crystal; space group; case; method; total magnetic moment per atom [μB/atom]
rhombohedral Fe2Co2Ni intermetallic; R3m; (11-20)-oriented surface, 6.2 Å thick film; DFT (r2SCAN); 2.1